Calculated properties

crystal; symmetry; system; theory; result
orthorhombic perovskite strontium hafnate; Pnma, No. 62; P atom occupying an O lattice site (site 2 of 2), 4.17% P substitution; DFT-PBEsol; "lattice constant a 5.749 Å; lattice constant b 8.406 Å; lattice constant c 5.749 Å; mean distance from the doped site to its 2 nearest neighbours 2.443 Å; change in volume per atom 3.535 %"
Cd3Hg3S3Te2Se; P31m; Al substituting for Hg, 1 in 9; DFT-PBE; "lattice constant a 7.621 Å; lattice constant c 7.188 Å; mean distance from the doped site to its 4 nearest neighbours 2.508 Å; change in volume per atom -0.517 %"